crystal, space group, case, theory, maximum power factor divided by relaxation time at 300 K [×10¹⁰ W/(m K² s)], maximum power factor divided by relaxation time at 600 K [×10¹⁰ W/(m K² s)], maximum power factor divided by relaxation time at 900 K [×10¹⁰ W/(m K² s)]
tetragonal BiYO4, I4_1/a, hole transport, HSE06 + SOC, 34, 41, 41